r²SCAN+rVV10 predicts that a free-standing (101) slab of monoclinic (P21/c) HfO2 with 8 cation layers (double-sided H2O adsorption, 2 per side per 41 Å² cell) (remark: the same calculation in HSE06 missed its lab check; sensitive to the arrangement of H; the k-mesh can miss a band edge) has an ionisation energy from the bulk band edge (mean of both faces) of 7.11 eV.